Calculated properties

Ag3BiSe4 (space group I-42m), +2.4% biaxial strain in the (001) plane, other dimensions held; vdW-DF-cx; computed band gap 0.00 eV
ZnMgAsO4F (space group C2/c); mTASK; computed band gap 5.09 eV